Simulation summary

[r2SCAN+U] cubic PbVO3 in Pm-3m: 400–700 nm absorption cross section per volume of a sphere in water in the small-particle limit = 7.8 μm²/μm³, 700–1350 nm absorption cross section per volume of a sphere in water in the small-particle limit = 13 μm²/μm³
[r²SCAN] Ba1 Cu8 Zn4 in I4/mmm, No. 139: 400–700 nm absorption cross section per volume of a sphere in water in the small-particle limit = 21 μm²/μm³, 700–1350 nm absorption cross section per volume of a sphere in water in the small-particle limit = 3.1 μm²/μm³
[r²SCAN] Ga1 Y2 Zn16 in R3m, No. 160: 400–700 nm absorption cross section per volume of a sphere in water in the small-particle limit = 8.0 μm²/μm³, 700–1350 nm absorption cross section per volume of a sphere in water in the small-particle limit = 3.8 μm²/μm³
[r²SCAN] Sr2Mg17 in R-3m: 400–700 nm absorption cross section per volume of a sphere in water in the small-particle limit = 9.8 μm²/μm³, 700–1350 nm absorption cross section per volume of a sphere in water in the small-particle limit = 2.5 μm²/μm³
[r²SCAN] CaPt2AlGe in P4/nmm: 400–700 nm absorption cross section per volume of a sphere in water in the small-particle limit = 31 μm²/μm³, 700–1350 nm absorption cross section per volume of a sphere in water in the small-particle limit = 5.6 μm²/μm³
[r²SCAN] O7 Pt2 Sr2 in Fd-3m, No. 227: 400–700 nm absorption cross section per volume of a sphere in water in the small-particle limit = 6.3 μm²/μm³, 700–1350 nm absorption cross section per volume of a sphere in water in the small-particle limit = 10 μm²/μm³
[r²SCAN] Ca1 P2 Pd4 in P4_2/mnm, No. 136: 400–700 nm absorption cross section per volume of a sphere in water in the small-particle limit = 26 μm²/μm³, 700–1350 nm absorption cross section per volume of a sphere in water in the small-particle limit = 5.8 μm²/μm³
[r²SCAN] Ir1 Sc2 Zn1 in P4/mmm, No. 123: 400–700 nm absorption cross section per volume of a sphere in water in the small-particle limit = 20 μm²/μm³, 700–1350 nm absorption cross section per volume of a sphere in water in the small-particle limit = 5.5 μm²/μm³